Simulation summary

r²SCAN+rVV10 run on amorphous Zr2Al2O7, reaction Zr-O + HBr → Zr-Br + H-O of one molecule with one Zr-O bond, at one 2.17 Å bond picked for a low transition state and for a low product, with the attacked Zr bonded to 7 O, and the leaving O to 1 Al and 2 Zr at angles of 99° and 138° to the bond, in the product (remark: a learned potential made the glass; other bonds change too; the molecule falls apart with no barrier; the attacked bond doesn't fully break) finished: net charge on the attacked Zr by Bader partitioning = 2.63 e, Bader charge on the leaving O atom = -1.41 e, Bader charge of the molecule-derived Br = -0.68 e, Bader charge on the transferred H atom = 0.61 e